Calculated properties

Mg<sub>5</sub>CdSSe<sub>5</sub> in #157
functional: SevenNet-0 (machine-learned potential)
bulk modulus B: 46 GPa